Computed values

compound, symmetry, case, functional, remark, result
baddeleyite-type hafnia, -, "Ir substituting for Hf, charge 0, spin 1/2, about C1 symmetry, nucleus: O with 3 Hf at 2.08 to 2.13 Å, 2.67 Å from the atom with the most spin", HSE, -, Fermi contact hyperfine coupling a_iso of ¹⁷O -26.3 MHz; ¹⁷O anisotropic HFCC A_aniso (A∥ = A_iso + 2A_aniso) -10.3 MHz; ¹⁷O quadrupole coupling constant 1.08 MHz; EFG asymmetry (Vxx − Vyy)/Vzz 0.58; Voronoi atomic spin population ρ 0.065 electrons; PAW-sphere s spin population of the atom 0.003 electrons
alpha-aluminum oxide, R-3c, "Ca substituting for Al next to Mg substituting for Al, charge -1, spin 1/2, about C1 symmetry, nucleus: O with 4 Al at 1.86 to 1.98 Å, 4.93 Å from the atom with the most spin", PBEsol on HSE06 geometries, -, Fermi contact hyperfine coupling a_iso of ¹⁷O -2.34 MHz; ¹⁷O anisotropic HFCC A_aniso (A∥ = A_iso + 2A_aniso) -4.41 MHz; ¹⁷O quadrupole coupling constant 2.04 MHz; Voronoi atomic spin population ρ 0.026 electrons
m-zirconium dioxide, -, "Ti substituting for Zr next to Y substituting for Zr, charge 0, spin 1/2, about C1 symmetry, nucleus: O with 1 Ti at 2.07 Å and 3 Zr at 2.19 to 2.48 Å, 2.66 Å from the atom with the most spin", HSE, "a lower, rearranged state exists", Fermi contact hyperfine coupling a_iso of ¹⁷O -4.61 MHz; ¹⁷O anisotropic HFCC A_aniso (A∥ = A_iso + 2A_aniso) -4.40 MHz; ¹⁷O quadrupole coupling constant -0.98 MHz; EFG asymmetry (Vxx − Vyy)/Vzz 0.82; Voronoi atomic spin population ρ 0.023 electrons; PAW-sphere s spin population of the atom 0.001 electrons
HZO, Pc, "Mg substituting for Hf next to Ta substituting for Hf, polar orthorhombic phase, Hf and Zr in alternate (001) planes, charge 0, spin 1/2, about C1 symmetry, nucleus: O with 2 Zr at 2.05 to 2.13 Å and 1 Hf at 2.15 Å, 2.8 Å from the atom with the most spin", PBEsol on HSE06 geometries, -, Fermi contact hyperfine coupling a_iso of ¹⁷O -3.81 MHz; ¹⁷O anisotropic HFCC A_aniso (A∥ = A_iso + 2A_aniso) -4.93 MHz; ¹⁷O quadrupole coupling constant 1.89 MHz; Voronoi atomic spin population ρ 0.029 electrons
zircon-type hafnium orthosilicate, -, "Cu substituting for Hf, charge -2, spin 1/2, about C2v symmetry, nucleus: O with 1 Si at 1.63 Å and 2 Hf at 2.11 to 2.30 Å, 4.49 Å from the atom with the most spin, mean of 2 alike", PBEsol on HSE06 geometries, -, Fermi contact hyperfine coupling a_iso of ¹⁷O -3.17 MHz; ¹⁷O anisotropic HFCC A_aniso (A∥ = A_iso + 2A_aniso) -1.71 MHz; ¹⁷O quadrupole coupling constant -2.75 MHz; Voronoi atomic spin population ρ 0.010 electrons
tetragonal STO, I4/mcm, "vanadium substituting for Ti, charge 0, spin 1/2, about C1 symmetry, nucleus: O with 1 V at 1.75 Å, 1 Ti at 2.19 Å and 2 Sr at 2.70 to 2.73 Å, 1.75 Å from the atom with the most spin", PBEsol on HSE06 geometries, some of the distortion may be the host's own, Fermi contact hyperfine coupling a_iso of ¹⁷O 3.27 MHz; ¹⁷O anisotropic HFCC A_aniso (A∥ = A_iso + 2A_aniso) -1.75 MHz; ¹⁷O quadrupole coupling constant -0.25 MHz; Voronoi atomic spin population ρ -0.035 electrons
cubic yttria, Ia-3, "Ca substituting for Y next to Ge substituting for Y, charge +1, spin 1/2, on the Y site with 6 O at a mean 2.28 Å and the Y site with 6 O at a mean 2.28 Å, about C1 symmetry, nucleus: O with 2 Y at 2.23 to 2.29 Å and 1 Ca at 2.38 Å, with the most spin", HSE, -, Fermi contact hyperfine coupling a_iso of ¹⁷O -40.9 MHz; ¹⁷O anisotropic HFCC A_aniso (A∥ = A_iso + 2A_aniso) -126 MHz; ¹⁷O quadrupole coupling constant -15.5 MHz; EFG asymmetry (Vxx − Vyy)/Vzz 0.06; Voronoi atomic spin population ρ 0.863 electrons; PAW-sphere s spin population of the atom 0.011 electrons
c-boron nitride, -, "O substituting for N next to a B vacancy, charge 0, spin 1, about C3v symmetry, nucleus: O with 3 B at 1.53 Å, part of the defect, 2.8 Å from the atom with the most spin", HSE, -, Fermi contact hyperfine coupling a_iso of ¹⁷O 4.02 MHz; ¹⁷O anisotropic HFCC A_aniso (A∥ = A_iso + 2A_aniso) 0.07 MHz; ¹⁷O quadrupole coupling constant 8.28 MHz; EFG asymmetry (Vxx − Vyy)/Vzz 0.00; Voronoi atomic spin population ρ 0.002 electrons; PAW-sphere s spin population of the atom -0.001 electrons
β-Ga2O3, C2/m, "C on O's site next to a vacancy of O, charge -1, spin 1/2, on the O site with 3 Ga at a mean 1.91 Å and the O site with 4 Ga at a mean 2.01 Å, about Cs symmetry, nucleus: O with 3 Ga at 1.84 to 1.94 Å, 3.27 Å from the atom with the most spin, mean of 2 alike", DD-PBE0 on HSE06 geometries, this charge is never the stable one, Fermi contact hyperfine coupling a_iso of ¹⁷O -11.8 MHz; ¹⁷O anisotropic HFCC A_aniso (A∥ = A_iso + 2A_aniso) -2.03 MHz; ¹⁷O quadrupole coupling constant 4.99 MHz; Voronoi atomic spin population ρ 0.023 electrons
MgO, Fm-3m, "Ti on Mg's site, charge +1, spin 1/2, about D4h symmetry, nucleus: O with 1 Ti at 2.09 Å and 5 Mg at 2.12 to 2.14 Å, 2.09 Å from the atom with the most spin, mean of 4 alike", r²SCAN on HSE06 geometries, in a test radical the isotropic part was over 25% off the all-electron value, Fermi contact hyperfine coupling a_iso of ¹⁷O -2.69 MHz; ¹⁷O anisotropic HFCC A_aniso (A∥ = A_iso + 2A_aniso) -4.09 MHz
rutile TiO2, P42/mnm, "Ni on Ti's site, charge +1, spin 1/2, about C1 symmetry, nucleus: O with 3 Ti at 1.89 to 2.05 Å, 2.78 Å from the atom with the most spin, mean of 2 alike", PBEsol on HSE06 geometries, this charge is never the stable one; the ground state is unsure, Fermi contact hyperfine coupling a_iso of ¹⁷O -2.48 MHz; ¹⁷O anisotropic HFCC A_aniso (A∥ = A_iso + 2A_aniso) -4.86 MHz; ¹⁷O quadrupole coupling constant 0.87 MHz; Voronoi atomic spin population ρ 0.030 electrons
wurtzite zinc(II) oxide, P6_3mc, "Rh substituting for Zn, charge 0, spin 3/2, about C3v symmetry, nucleus: O with 4 Zn at 1.97 to 1.99 Å, 3.21 Å from the atom with the most spin", DD-PBE0 on HSE06 geometries, -, Fermi contact hyperfine coupling a_iso of ¹⁷O -1.82 MHz; ¹⁷O anisotropic HFCC A_aniso (A∥ = A_iso + 2A_aniso) -0.57 MHz; ¹⁷O quadrupole coupling constant 0.13 MHz; Voronoi atomic spin population ρ 0.010 electrons
alpha-quartz silicon dioxide, P3_221, "Hf substituting for Si next to P substituting for Si, charge 0, spin 1/2, about C1 symmetry, nucleus: O with 1 P at 1.60 Å and 1 Si at 1.64 Å, 1.6 Å from the atom with the most spin", DD-PBE0 on HSE06 geometries, this charge is never the stable one, Fermi contact hyperfine coupling a_iso of ¹⁷O -41.1 MHz; ¹⁷O anisotropic HFCC A_aniso (A∥ = A_iso + 2A_aniso) -5.60 MHz; ¹⁷O quadrupole coupling constant -7.58 MHz; Voronoi atomic spin population ρ 0.035 electrons